Simulation summary

PBEsol run on Sc2Ni2SnTe (11-20) (R3m), film thickness 8.6 Å finished: mean NN distance = 2.523 Å, separation of the film's two opposite outermost atomic planes = 6.785 Å, shortest nearest-neighbor distance = 2.429 Å
PBE run on GeC2Si7 (Cm) finished: density of electronic states g(E) within roughly 0.4 eV on either side of the Fermi level = 0.090 states/eV per atom, highest Gamma-point phonon wavenumber of the calculated cell = 745.7 1/cm, Ge3Si7–C3Si7 mixing energy (Imm2 endmembers as reference) = 104.7 meV/atom
HSE06@PBE run on W2Mo2S5Se3 (Cm), 2D sheet, number of layers: 2 finished: computed minimum direct band gap = 1.960 eV
PBEsol run on HfSnO4 (010) (Cmmm), film thickness 6.9 Å finished: E_vac − E_VBM = 7.46 eV
PBEsol run on ZrSi2-type HfGe2 (010), film thickness 7.4 Å finished: E_surf = 1.42 J m-2
PBEsol run on CoPd2Ni2 (I4mm) finished: cell volume per atom = 12.2 Å^3/atom
r2SCAN+rVV10 run on romarchite (SnO), 2D sheet, number of layers: 4 finished: electron affinity = 4.00 eV; vs observed: SnO (P4/nmm): electron affinity = 3.8 eV (printed film about 4 nm thick, UPS)
PBE run on MgZnO2 (C2/m), neutral O vacancy (next to 3 Mg and 3 Zn), 32-atom cell, from the pure elements finished: defect formation enthalpy ΔHf = 4.78 eV
r2SCANh run on InAlAsSb (R3m), V(In)⁰ center, 28 atoms/cell finished: computed largest energy gap near the Fermi level = 0.342 eV, computed energy gap between occupied and unoccupied states = 0.202 eV, cell spin magnetic moment = 3 μ_B, maximum site-projected spin moment = 0.308 μ_B
PBEsol run on ZrSnHf2Si2O12 (C2) (remark: doubtful: the cell and its end members may not have kept one structure) finished: SnHfSiO6–ZrHfSiO6 mixing energy (P2 endmembers as reference) = -2.054 meV/atom
PBEsol run on HgMgS2 (P4/mmm) finished: unit cell dimension a = 3.785 Å, c = 5.356 Å, density = 6.254 g/cm3, mean NN distance = 2.677 Å, shortest nearest-neighbor distance = 2.677 Å
PBEsol+D3 run on CdO (001) (P4_2/mnm), film thickness 3.6 Å finished: computed minimum direct band gap = 1.409 eV; vs observed: bulk CdO (rock salt, Fm-3m): smallest direct gap = 2.3 eV
PBEsol run on YNbO4 (001) (P2/c), film thickness 10.5 Å finished: mean NN distance = 1.940 Å, separation of the film's two opposite outermost atomic planes = 9.874 Å, shortest nearest-neighbor distance = 1.831 Å
PET-MAD-S 1.6 (machine-learned potential) run on Si4C3Ge (P-43m), B substituting for C, 1 in 12 finished: substitution energy E_sub = 0.04 eV
PBEsol run on CoNiAl2 (P4/mmm), (110) surface, 8.0 Å film finished: vacuum work function = 4.89 eV
r2SCAN run on wurtzite AlP (P63mc), (11-20) surface, 9.7 Å film finished: E_vac − E_VBM = 6.04 eV
PET-OMat-S (machine-learned potential) run on RuSn2 (101) (I4/mcm), film thickness 4.2 Å finished: E_surf = 0.85 J m-2
r2SCAN+rVV10 run on ScInN2 (110) (P4/mmm), film thickness 9.1 Å finished: electron affinity = 3.52 eV
PBEsol run on Ca2Si2As3Br3 (010) (Cm), film thickness 8.2 Å finished: mean NN distance = 2.475 Å, separation of the film's two opposite outermost atomic planes = 9.186 Å, shortest nearest-neighbor distance = 2.163 Å
PBE+D3(BJ)-ATM run on In2SeS (P-3m1) finished: cell volume per atom = 28.1 Å^3/atom
PBE run on HfTi2TaSi8 (Pm), V(Si)⁰ center (site 4 of 8), 24 atoms/cell finished: density of electronic states g(E) within roughly 0.4 eV on either side of the Fermi level = 0.303 states/eV per atom
PBEsol run on Cu2ZnSnS4 (I-4), Zn(Sn)⁰ center, 32-atom host supercell, chemical potentials taken from the elemental phases finished: defect formation enthalpy ΔHf = 0.06 eV
r2SCAN run on MgCdGa2Al2O8 (Imm2), Mg(Al)⁰ center, 28 atoms/cell finished: cell spin magnetic moment = 1 μ_B, maximum site-projected spin moment = 0.144 μ_B
r2SCAN run on HfMoO5 (Cm) finished: electron effective mass = 1.07 m_e